Sr₂Ba₂Mg₂P₂BiSb (#8) by r²SCAN -> volume 33.0 Å³ per atom